Compound, Space group, System, Theory, Remark, Result
CrB-type YGe, -, [010]–[100] shear strain: +1.2%, SevenNet-0 (machine-learned potential), without LO-TO splitting, ω_max(Γ) 155 cm^-1
VNO2F6, Cmmm, at 1 GPa, rVV10, without LO-TO splitting, ω_max(Γ) 2322 cm^-1
CrTaF6, Fm-3m, -, mBEEF, -, density of states within about 0.2 eV of the Fermi energy 1.270 states/eV per atom; near-EF spin polarization -24.31 %; maximum atom-resolved spin moment 4.182 μB
ordered Ta0.5Nb0.5Cr2, F-43m, -, GGA-PBEsol, -, ν (Hill average) 0.364; longitudinal acoustic velocity (polycrystalline average) 5.993 km/s; S-wave velocity of the polycrystalline material 2.772 km/s; Debye temperature (elastic) 390.7 K
Ga4SbAsBi2, I-4, -, r²SCAN+D4, doubtful: it includes the strain energy of another functional's geometry, excess enthalpy over a mechanical mixture of I-42d Ga2SbBi and I-42d Ga2AsBi 5.120 meV atom⁻¹
K2AuCuS2, C2/m, -, WC, -, computed band gap 1.28 eV
CH4, I-43m, at 2 gigapascals, HSE06+BSE, -, binding energy of the first direct exciton 1.596 eV; E_opt (first bright exciton) 8.285 eV; refractive index at 589 nm including excitonic effects 1.617
ordered Mg0.75Zn0.25S, R-3m, -, DD-r²SCANH, -, computed Eg^dir 3.849 eV
ZrPdGa, P-6m2, -, HSE, -, ⟨vF⟩ 5.107 10⁵ m/s
HgHBr, P1, keeping the HgHI lattice, PET-OMAD-S+D3(BJ) (machine-learned potential), without LO-TO splitting, ω_max(Γ) 4074 cm^-1
CaSnSSe, Pmm2, -, HSE, -, E_f -1.29 eV/atom
TiMoSSe3, P3m1, -, r²SCAN+D3(BJ), -, unit cell dimension a 3.351 Å; cell length c 12.65 Å; volumetric mass density 5.573 g/cm3; mean nearest-neighbor separation 2.497 Å; minimum first-shell distance around Se 2.534 Å; largest Se–ligand distance in the first coordination shell 2.561 Å
Li2YScI8, C2/m, -, TASK, doubtful, harmonic average of the effective mass of holes over crystal directions 1.224 m0
BaP3, C2/m, +1% equibiaxial strain in (100), r²SCAN, -, largest P–ligand distance in the first coordination shell 2.231 Å; εzz (z normal to the (100) plane) -0.836 %
BaRa3F8, Pm-3m, -, HSE, -, volumetric mass density 6.267 g/cm3; mean nearest-neighbor separation 2.726 Å; unit cell dimension a 6.352 Å; average distance d_avg from Ra to the 8 nearest atoms 2.763 Å; average distance d_avg from Ba to the 8 nearest atoms 2.714 Å
Z-phase TaCrN, P4/nmm, +0.75% biaxial strain in the (001) plane, r²SCAN, -, density of states within about 0.2 eV of the Fermi energy 0.356 states/eV per atom; total energy per atom referenced to zero strain 3.134 meV atom⁻¹; average in-plane stress (tensile positive) 5.857 GPa